YCl3 (yttrium chloride) [C2/m, No. 12], 2D form, 2-layer slab by vdW-DF-cx => cleaving energy 0.2 J/m^2
MoSSe [P-3m1, No. 164], 2D form, layer number N = 1 by PBE+D3(BJ) => cleaving energy 0.5 J/m^2
2H-tungsten ditelluride, 2D form, 4-layer slab by DFT (LDA) => cleaving energy 0.4 J/m^2
CdCl2 (cadmium chloride) [R-3m, No. 166], 2D form, layer number N = 1 by PBE+D3(BJ) => cleaving energy 0.2 J/m^2
WSSe [P-3m1], sheet, 2 layers by LDA (VWN) (remark: doubtful: it includes the strain energy of another functional's geometry) => cleaving energy 0.2 J/m^2
BAs (boron arsenide) [P6_3/mmc, No. 194], 2D form, 5-layer slab by rev-vdW-DF2 (remark: doubtful: differences from other cells or methods may come from unequal k-meshes, smearings or other settings) => cleaving energy 0.3 J/m^2
AsGeSe [Pnna, No. 52], 2D form, 2-layer slab by PBE+D3(BJ) => cleaving energy 0.4 J/m^2
1T-titanium diselenide, 2D form, 2-layer slab by PBE+D3(BJ) => cleaving energy 0.6 J/m^2
BiSbSe2Te [P2/m], sheet, 1 layer by PET-OMat-S+D3(BJ) (machine-learned potential) => cleaving energy 0.4 J/m^2
IIn2Sb [P6_3mc, No. 186], 2D form, 2-layer slab by PBE+D3(BJ) => cleaving energy 0.3 J/m^2
BiSb5Te9 [Cm, No. 8], 2D form, layer number N = 1 by PBE+D3(BJ) => cleaving energy 0.5 J/m^2
r-boron nitride, 2D form, layer number N = 1 by rev-vdW-DF2 => cleaving energy 0.3 J/m^2
delta-gallium selenide [P6_3mc, No. 186], 2D form, 3-layer slab by rev-vdW-DF2 => cleaving energy 0.3 J/m^2
MoReS4 [Pmmn, No. 59], 2D form, layer number N = 1 by PBE+D3(BJ) => cleaving energy 0.6 J/m^2
GaInSeTe [R3m, No. 160], 2D form, layer number N = 1 by PBE+D3(BJ) => cleaving energy 0.3 J/m^2
MoSTe [P-3m1, No. 164], 2D form, 2-layer slab by DFT (LDA) => cleaving energy 0.2 J/m^2